1. HfZn (Cmcm): DFT (r2SCAN) interband ε2 (0.5 eV) 38, interband ε2 (0.75 eV) 33, interband ε2 (1 eV) 25, interband ε2 (1.25 eV) 19, interband ε2 (1.5 eV) 18, interband ε2 (2 eV) 11
2. Y4Rh2Ir (R-3m), 193Ir Mössbauer spectrum: DFT (r2SCAN) isomer shift against Ir metal (Ir) 1.57 mm/s
3. CaCrO₄·H₂O (Pbca): DFT (r2SCAN) formation energy -2.03 eV per atom
4. LaAg2Al4Si (P4/nmm): DFT (r2SCAN) formation energy -0.34 eV per atom